Simulation summary

Calculations on tetragonal Ir2CoAl2 in I4/mmm with HSE06 yield a net magnetic moment μ of 0.71 μB/atom.
With HISS, we obtain for CsRbCdNiF6 in F-43m (spins ferromagnetic) a net magnetic moment μ of 0.20 μB/atom.